DFT results

We ran mBJ on ordered Mg₀.₁₂₅Cd₀.₂₅Zn₀.₆₂₅S in #156 (on the lattice of MgCd2Zn5Se8) and found that its computed E_gap is 2.84 eV.
When InGe₂NbO₈ in #119 is calculated with DD-RSH-CAM, the computed E_gap is 5.93 eV.
We ran DFT-HSE06 on PbSiGe2 in C2/m and found that its computed E_gap is 0.00 eV.
When NiPtRu₂ in #65 (+0.8% biaxial strain in the (100) plane) is calculated with DFT-r2SCAN, the computed E_gap is 0.00 eV.